Simulation summary

Crystal; System; Functional; Remark; Energy of segregation from the same kind of site in bulk NiAl to the most stable site (negative if bound) [eV]
W substituting for Al at the Σ9 (221)[1-10] symmetric tilt grain boundary in CsCl-type NiAl; 1.35 solute atoms per nm²; RPBE; "not checked against measurements; a lower structure may exist"; -0.64